First-principles data

crystal; system; theory; carbon–carbon bond distance in the defect centre [Å]; defect bond length d_P-C (shortest) [Å]
4H-silicon carbide; Si-site P neighboring a native C interstitial (P_Si–Cᵢ), 4H polytype, charge 0, Cs symmetry; HSE06 at r²SCAN's lattice; 1.400; 1.665